Calculated properties

DFT (r2SCAN) run on N3Ta2W (R32, rhombohedral) finished: bulk modulus B = 373 GPa